otavite (CdCO3) (R-3c)
functional: vdW-DF-cx
calculated band gap: 2.9 eV

Cs2CuNbSe4 (Fddd, No. 70), r2SCAN+rVV10 optimized structure
functional: DD-r²SCANH with spin-orbit coupling
calculated band gap: 3.2 eV